{"formula": "disilicon dinitride oxide", "case": "N PKA, sinoite structure, axes c < b < a, bonded to 3 Si, 200-atom cell at 0 K, kicked about 3° off [100], 59° from pointing at a bonded neighbour, on a line that passes 1.1 Å from the O atom 2.5 Å ahead", "xc": "r2SCAN molecular dynamics", "remark": "this method missed its lab check in oxides", "threshold displacement energy for any permanent damage [eV]": 18.0, "Ed (Frenkel defect, not necessarily of the primary knock-on atom) [eV]": 18.0}